Simulation summary

Compound	Space group	System	Functional	Remark	Result	measured
NaCl-type AlAs	-	(001)-oriented surface, 10.6 Å slab	GGA-PBE	-	mean NN distance 2.564 Å; slab thickness d between the centres of the outermost atoms 8.275 Å; minimum distance between any two atoms 2.540 Å	-
MoCrAl	No. 107	(110)-oriented surface, 4.4 Å slab	PW91	doubtful	average DOS within approximately ±0.2 eV of the Fermi level 1.060 states/eV per atom	-
Cd2Zn2Se3Te	Cm	(010) surface, 6.3 Å film	r2SCAN meta-GGA	-	CBM depth below vacuum 3.6 eV	-
YAgSi	No. 189	(10-10)-oriented surface, 18.0 Å slab	GGA-PBEsol	-	E_vac − EF 3.0 eV	-
hexagonal La2O3	No. 164	(11-20)-oriented surface, 3.9 Å slab	r2SCAN meta-GGA	-	γ_surf 1.0 J/m^2	-
InGa2PSbAs	No. 1	-	GGA-PBEsol	-	calculated bandgap energy 0.2 eV	-
L11 PtCu	No. 166	neutral O_{i}, 32-atom supercell	GGA-PBE	-	maximum atomic displacement in the host lattice 0.286 Å	-
ScSbSe2Te	No. 160	-	PBE+D3(BJ)	-	stiffness matrix element C33 60.10 GPa; stiffness matrix element C44 28.00 GPa; Voigt-Reuss-Hill Poisson ratio ν_VRH 0.233	-
Ni3CuAl4	No. 65	-	GGA-PBEsol	-	average DOS within approximately ±0.4 eV of the Fermi level 0.314 states/eV per atom	-
zinc-blende CdSe	-	(110)-oriented surface, 11.0 Å slab	LAK	-	ionization potential 6.1 eV	CdSe (wurtzite, P63mc): ionisation energy 6.62 eV ((110) face, photothreshold)
Al2InGaO6	No. 146	-	RPBE	doubtful: it includes the strain energy of another functional's geometry	mixing energy relative to AlGaO3 and AlInO3 in the R3c structure 15.01 meV atom⁻¹	-
ScInAlN3	No. 156	C_{N} (site 5 of 6), 1 of 24 replaced	GGA-PBE	-	calculated largest gap near EF 0.685 eV; calculated energy gap between occupied and unoccupied states 0.000 eV	-
Mg2Zn2STe3	No. 8	(010)-oriented surface, 4.3 Å slab	PET-OMAD-S (machine-learned potential)	-	γ_surf 0.3 J/m^2	-
MgC2	No. 139	(001)-oriented surface, 11.3 Å slab	GGA-PBE	-	ionization potential 6.8 eV	-
GeSiO4	No. 14	(010)-oriented surface, 6.6 Å slab	r²SCAN+D3(BJ)-ATM	-	ionization potential 8.9 eV	-
Mn2SbBi	No. 187	(11-20)-oriented surface, 8.4 Å slab	GGA-PBE	-	E_vac − EF 4.2 eV	-
C	-	N substituting for C in a sheet, 12.5% N	GGA-PBE	doubtful	E_vac − EF 3.3 eV	-
4H-SnSe2	No. 186	free-standing 2D crystal, number of layers: 5	DFT-LDA	doubtful	CBM depth below vacuum 5.8 eV	SnSe2 (P-3m1): electron affinity 5.18 eV (n-type)
CuInSe2	No. 160	(11-20)-oriented surface, 4.2 Å slab	GGA-PBE	-	CBM depth below vacuum 4.1 eV	CuInSe2 (chalcopyrite, I-42d): electron affinity 4.58 eV (300 K)
WGeSi	No. 107	Ni_{Si}, 1 of 9 replaced	GGA-PBEsol	-	energy of substitution 1.2 eV	-
CdHg3STe3	No. 25	-	r²SCAN+D4	-	shear modulus (VRH average) 13.01 GPa; E_VRH 35.60 GPa; Voigt-Reuss-Hill Poisson ratio ν_VRH 0.368; polycrystalline longitudinal elastic wave velocity vl 2.939 km/s; speed of sound (shear waves, polycrystal) 1.344 km/s; Debye temperature derived from elastic moduli 141.3 K	-
YN	-	thin (001)-oriented layer, about 7 Å thick, with indium in place of the outermost yttrium	HSE03	-	calculated bandgap energy 0.0 eV	-
CsRbPtCl3Br3	No. 160	-	GGA-PBE	-	B0 9 GPa	-
RuCoNiGe6	Imm2	(110) surface, 13.1 Å film	r²SCAN+rVV10	doubtful: it includes the strain energy of another functional's geometry	γ_surf 1.1 J/m^2	-
W2MoCrN4	P3m1	neutral W vacancy (site 1 of 2), 32-atom cell	GGA-PBE	doubtful	average outward displacement of the defect's nearest neighbors 0.039 Å; maximum atomic displacement in the host lattice 0.220 Å	-
ZrTiInN	No. 187	(11-20)-oriented surface, 8.0 Å slab	r2SCAN meta-GGA	-	E_vac − EF 3.4 eV	-
Hf2SnGeO8	No. 71	-	MACE-MPA-0 (machine-learned potential)	-	B0 185 GPa	-
LaH2	-	thin (111)-oriented layer, about 10 Å thick, with bromine in place of the outermost hydrogen	GGA-PBEsol	-	average DOS within approximately ±0.2 eV of the Fermi level 0.292 states/eV per atom	-
B4N3As	Pmm2	-	GFN1-xTB (tight binding)	-	average DOS within approximately ±0.4 eV of the Fermi level 0.000 states/eV per atom	-
phenacite-type Ge3N4	-	neutral Ge_{i}, 28-atom supercell	GGA-PBE	-	maximum atomic displacement in the host lattice 0.059 Å	-
PtInGa	No. 216	Ag_{In}, 1 of 8 replaced	GGA-PBEsol	-	energy of substitution 0.9 eV	-
ZnHg2S2Se	No. 1	-	GGA-PBE	-	E_form -0.5 eV/atom	-